When Li2CrF6 (P21/c) is calculated with derived from the RPA on the spins' coupling (on r²SCAN+U's orbitals) (remark: too small to rank the orders), the energy gain of the best antiparallel spin arrangement over parallel alignment in the random phase approximation is 0.0 meV per magnetic atom.
When CoC₆H₂O₄N₂·4H₂O (P-1) is calculated with derived from the RPA on the spins' coupling (on r²SCAN+U's orbitals) (remark: too small to rank the orders), the energy gain of the best antiparallel spin arrangement over parallel alignment in the random phase approximation is -0.1 meV per magnetic atom.
We ran derived from the RPA on the spins' coupling (on r²SCAN+U's orbitals) on Cr₅Ba₅O₁₄ (P-3m1) and found that its energy gain of the best antiparallel spin arrangement over parallel alignment in the random phase approximation is 90 meV per magnetic atom.
When Mn3W(PO4)6 (R3) is calculated with derived from the RPA on the spins' coupling (on r²SCAN+U's orbitals), the energy gain of the best antiparallel spin arrangement over parallel alignment in the random phase approximation is 8.7 meV per magnetic atom.
We ran derived from the RPA on the spins' coupling (on r²SCAN+U's orbitals) on Cu(C₄H₄N₂)(NO₃)₂·2H₂O (C2/c) (remark: too small to rank the orders) and found that its energy gain of the best antiparallel spin arrangement over parallel alignment in the random phase approximation is 2 meV per magnetic atom.
We ran derived from the RPA on the spins' coupling (on r²SCAN+U's orbitals) on NiSeO4 (Cmcm) and found that its energy gain of the best antiparallel spin arrangement over parallel alignment in the random phase approximation is 8 meV per magnetic atom.
When CrGeSbO₆ (P4₂nm) is calculated with derived from the RPA on the spins' coupling (on r²SCAN+U's orbitals) (remark: too small to rank the orders), the energy gain of the best antiparallel spin arrangement over parallel alignment in the random phase approximation is 1.7 meV per magnetic atom.
When UMoO5 (Pcca) is calculated with derived from the RPA on the spins' coupling (on r²SCAN+U's orbitals) (remark: too small to rank the orders), the energy gain of the best antiparallel spin arrangement over parallel alignment in the random phase approximation is 2.6 meV per magnetic atom.
When Ti₅Fe₁₁O₂₄ (P1) is calculated with derived from the RPA on the spins' coupling (on r²SCAN+U's orbitals), the energy gain of the best antiparallel spin arrangement over parallel alignment in the random phase approximation is 95 meV per magnetic atom.
We ran derived from the RPA on the spins' coupling (on r²SCAN+U's orbitals) on fresnoite-type V₃Rb₂O₈ (remark: too small to rank the orders) and found that its energy gain of the best antiparallel spin arrangement over parallel alignment in the random phase approximation is 0.0 meV per magnetic atom.
We ran derived from the RPA on the spins' coupling (on r²SCAN+U's orbitals) on HfV3O9 (Ama2) (remark: too small to rank the orders) and found that its energy gain of the best antiparallel spin arrangement over parallel alignment in the random phase approximation is 0.7 meV per magnetic atom.
When MnP₄O₁₁ (P-1) is calculated with derived from the RPA on the spins' coupling (on r²SCAN+U's orbitals) (remark: too small to rank the orders), the energy gain of the best antiparallel spin arrangement over parallel alignment in the random phase approximation is 0.0 meV per magnetic atom.